Simulation summary

With optB88-vdW//rev-vdW-DF2, we obtain for the reaction Ni(iPr-dad)2* → Ni(CH3CH(CH3)NCHCHNC(CH3)CH3)(iPr-dad)* + H* on Al/Ni-terminated NiAl(110) (iPr-dad: 1,4-diisopropyl-1,4-diazabutadiene) (remark: this method puts whole depositions too far uphill) a Δ_rE for separately adsorbed species of -0.88 eV.
With HSE06-D3(BJ)//r²SCAN+rVV10 with a CCSD(T) cluster correction, we obtain for the reaction NH2* → NH* + H* (decomposition of an adsorbed fragment; the group's H moves to a surface C atom that is two bonds from its site) at two neighbouring atoms of a step's edge (C-NH2 and bare C) on otherwise H-covered 4H-SiC(0001) with bilayer steps (2.62 nm² cell) (remark: not checked against measurements; the reference surface relaxed to a lower form) a reaction energy (negative = exothermic) of -0.33 eV.
With rev-vdW-DF2, we obtain for the elementary step MoOF2* + * → MoOF* + F* on Mo(111) (remark: this method puts whole depositions too far uphill) a Δ_rE for separately adsorbed species of 0.10 eV.
With RPBE//rev-vdW-DF2, we obtain for the CH2C(C)CH* → CH2CC* + CH* step on ruthenium/silicon-terminated CsCl-type RuSi(110) (remark: not checked against measurements) a Δ_rE for separately adsorbed species of 0.05 eV.
Calculations on the reaction CH2OH* → CH2* + OH* on Al/Ir-terminated IrAl(110) with rev-vdW-DF2 (remark: not checked against measurements) yield a Δ_rE for separately adsorbed species of -0.31 eV.
Calculations on the ligand transfer F* + HCOOH → HCOO* + HF, which hands HCOO to a top Ga atom (originally bonded to 3 F and 2 O) on F-terminated β-Ga2O3(010) (11.6 F/nm²) (1.37 nm² surface cell) with r²SCAN+rVV10 (remark: not checked against measurements; the product has a lower form; the surface is metastable, as it has a lower form) yield a reaction energy ΔE = E(separated products) − E(separated reactants) of -0.68 eV and a desorption energy (E_des) of the gas-phase product of 1.00 eV.
With HSE06-D3(BJ)//r²SCAN+rVV10, we obtain for the etch step (*Ge)2SiF2 + F(g) → (*Ge)SiF3 + *Ge• (F• breaking the Si-Ge back bond, from the Si side; once the site has reacted with 1 F2) on Si0.5Ge0.5(100)-(2×1) with one F per dimer atom (initial Si site coordination: 2 F at 1.58/1.59 Å + 2 Ge at 2.37/2.37 Å, A_cell = 1.22 nm²) (remark: not checked against measurements; a structure isn't fully relaxed; its electronic state is in doubt; one random arrangement of the alloy) a reaction energy relative to the separated reactants of -3.90 eV.
Calculations on the reaction AlH(CH3)2Cl* + Ti(CH3)Cl2* → Ti(CH3)2Cl2* + AlH(CH3)Cl* on the Al-terminated Al3Ti(110) surface with r²SCAN+rVV10//rev-vdW-DF2 (remark: this method puts whole depositions too far uphill; may include the slab's own magnetism) yield a Δ_rE for separately adsorbed species of -0.27 eV.
Calculations on dissociation of adsorbed SiF2I into adsorbed SiF2 and an adsorbed I atom on Si-terminated PtSi(011) (axes b < a < c) with RPBE//rev-vdW-DF2 (remark: not checked against measurements) yield a Δ_rE for separately adsorbed species of -0.26 eV.
Calculations on Ti(CH3)Cl2* decomposition to TiCl2* + CH3* on an Al-terminated γ-TiAl(110) slab with rev-vdW-DF2 (remark: this method puts whole depositions too far uphill) yield a Δ_rE for separately adsorbed species of 0.30 eV.
With rev-vdW-DF2, we obtain for the elementary step CCCHCHO* + O* → CCCHCO* + OH* on Cu(111) (remark: not checked against measurements) a Δ_rE for separately adsorbed species of 0.27 eV.
Calculations on the reaction Sn (second layer) + Si (top layer) → Sn (top layer) + Si (second layer) (direct exchange between the top two layers; the two bonded atoms swap places directly, with no adatom or vacancy to help) on adsorbate-free Si(001)-(2×1) strained biaxially by −1.5% in the surface plane (2.29 nm² surface cell) with HSE06-D3(BJ)//r²SCAN+rVV10 (remark: not checked against measurements; a bare dimer is flat rather than buckled in some state) yield a reaction energy (negative = exothermic) of -0.45 eV and a reaction energy into the product at the optimal site identified of -0.75 eV.
With optB88-vdW//rev-vdW-DF2, we obtain for the reaction Me-amd* → CH3NC(CH3)NCH2* + H* on Ru(0001) (Me-amd: N,N'-dimethylacetamidinate) (remark: not checked against measurements) a Δ_rE for separately adsorbed species of -0.33 eV.
Calculations on the reaction MoO2Cl* → MoO2* + Cl* (further dissociation; following MoO2Cl2 → MoO2Cl* + Cl*; the grafted Mo is bonded to four Co of the surface) on pristine Co(0001) surface (0.84 nm² surface cell) with RPBE//r²SCAN+rVV10 (remark: not checked against measurements) yield a reaction energy (negative = exothermic) of 0.76 eV.
Calculations on the reaction HfI4 → HfI3* + I* at a full inhibitor layer of butanethiol (bound by BuSH → C4H9* + S* + ½ H2; 2.7 per nm²), less one molecule per cell, on pristine W(110) (1.48 nm² supercell) with optB88-vdW//r²SCAN+rVV10 (remark: not checked against measurements; the inhibitors move aside, over an unknown barrier) yield a reaction energy with the products still adsorbed, referenced to the separated reactants of -3.33 eV.
Calculations on the reaction cyclo[C(CCH3)CCCHCH]* → cyclo[C(CCH2)CCCHCH]* + H* on Ni/Si-terminated NiSi(111) with optB88-vdW//rev-vdW-DF2 (remark: not checked against measurements) yield a Δ_rE for separately adsorbed species of 0.01 eV.